Simulation summary

crystal & space group & system & theory & remark & result \\
\hline
Hg4SSeTe2 & P3m1 & - & LDA & doubtful: it includes the strain energy of another functional's geometry & enthalpy of formation -0.2 eV per atom \\
Pb2ZrSnO6 & P4mm & -1% biaxial strain in the (110) plane & PBEsol & - & effective mass of electrons 0.34 m_e \\
AgInCl4 & C2/m & +1.5% biaxial strain in the (100) plane, other dimensions held & PET-OMAD-S+D3(BJ) (machine-learned potential) & - & lowest zone-center optical phonon frequency (negative if imaginary) 34.47 1/cm \\
ScB7N8 & Amm2 & - & rev-vdW-DF2 & - & mean atomic volume 10 A^3/atom \\
AgMnSi2O6 & C2/c & - & r²SCAN & - & net magnetic moment μ 0.4 μ_B/atom \\
Ca2RuCrO6 & P4/mmm & - & r²SCAN & - & largest local spin magnetic moment μ_spin 2.590 μB \\
VNbCSi & R3m & - & PBE & doubtful: it includes the strain energy of another functional's geometry & enthalpy of formation -0.4 eV per atom \\
SnGe13 & Cm & -1% biaxial strain in the (010) plane & PBE & - & total energy per atom referenced to zero strain 2.149 meV atom⁻¹; ⟨σ∥⟩ (tension positive) -1.349 GPa \\
3C-SiC & F-43m & - & r²SCAN & - & structural energy difference relative to the P63mc form 1.04 meV atom⁻¹ \\
MoFeNi2P2 & Amm2 & -1% biaxial strain in the (001) plane & SevenNet-0 (machine-learned potential) & - & mean atomic volume 12 A^3/atom \\
Co2AgCu3 & Pm & - & PBEsol & - & average nearest-neighbor distance at the 12-coordinate Co site 2.554 Å \\
SiGeC14 & Imm2 & -0.75% biaxial strain in the (100) plane & PBE & - & calculated band gap Eg 1.7 eV \\
TaNbWC3 & P-62m & - & PBE & - & enthalpy of formation -0.1 eV per atom \\
SnSi3 & P3m1 & - & GFN1-xTB (tight binding) & without LO-TO splitting & ω_max(Γ) 466 1/cm \\
Sn2SiGe3N8 & Cm & - & PBEsol & - & effective mass of electrons 0.18 m_e \\
Pb2HfZrO6 & P4/mmm & at 8 GPa & PBE & - & calculated band gap Eg 2.4 eV \\